crystal; system; theory; remark; log10(r_net / s⁻¹) per site at 150 °C, competing reactions neglected; log10(r_net / s⁻¹) per site at 250 °C, competing reactions neglected; log10(r_net / s⁻¹) per site at 350 °C, competing reactions neglected
bare W(110); "reaction HfCl4 → HfCl3* + Cl* at a full inhibitor layer of benzenethiol (bound by PhSH → C6H5* + S* + ½ H2; 2.0 per nm²), less one molecule per cell,, 1.48 nm² cell, gas at 10 Pa"; transition-state theory on optB88-vdW//r2SCAN+rVV10; "not checked against measurements; the product can fall back, so it assumes a further step that takes 1 s; with estimated vibrations"; 2.7; 2.3; 2.0